DFT results

rev-vdW-DF2 run on O1-CoO₂ [P-3m1] (remark: not checked against measurements; has imaginary modes; open d shells are described poorly without a U) finished: formation energy = -1.0 eV/atom